Simulation summary

IrNi3B2 (C2/m), (001) surface, 12.0 Å film; HSE06; electron work function: 4.58 eV
(001) Sc2TiNbGe2 surface (P-4m2), film 7.3 angstroms in thickness; HSE06 (remark: doubtful: it includes the strain energy of another functional's geometry); surface energy γ: 1.03 J/m²
epsilon-titanium(II) oxide; WC (remark: doubtful: the average over energy may be far from the value at the Fermi level itself, and can even change the other way); electronic density of states near the Fermi level (within about 0.4 eV): 0.281 states/eV per atom
(010) Ag8Cu surface (P-1), film 9.7 angstroms in thickness; GGA-PBEsol (remark: doubtful); electronic density of states near the Fermi level (within about 0.2 eV): 0.326 states/eV per atom
(100) Co2AgCu surface (I4/mmm), film 7.1 angstroms in thickness; HISS (remark: doubtful: the cells may be in different spin or electronic states, so their differences needn't come from the stated change); max. atomic spin moment m_s: 2.400 Bohr magnetons
(10-10) Ca2Pd6Sb3 surface (P-62m), film 6.6 angstroms in thickness; r²SCAN; surface energy γ: 0.87 J/m²
HfZnAl2 (P4/mmm); r²SCAN; lattice parameter along the a axis: 4.045 Å; lattice constant c: 3.995 Å
Zr2VCN2 (P3m1), Mo substituting for V, 1 in 4; v2-sregTM; electronic density of states near the Fermi level (within about 0.4 eV): 0.431 states/eV per atom
InGa2Al5As8 (Cm), neutral indium-on-gallium antisite defect (site 2 of 2), 32-site supercell; M05-2X; calculated largest E_g near the Fermi energy: 3.844 eV; calculated E_LUMO − E_HOMO: 3.844 eV
VTeSe4 (C2/m); HSE06+D3(BJ); max. atomic spin moment m_s: 1.724 Bohr magnetons
Sc4SiAsS2 (P2/m), neutral arsenic vacancy, 32-site supercell; TM; electronic density of states near the Fermi level (within about 0.4 eV): 0.344 states/eV per atom
Ta2MnFe (Fm-3m); PET-OMat-S (machine-learned potential); volume: 14.4 Å³/atom